Within optB88-vdW, In at the Si position in monoclinic Cu2SiS3 (1/6 substitution) (remark: doubtful: it includes the strain energy of another functional's geometry) is found to have a substitution energy E_sub of 0.40 eV.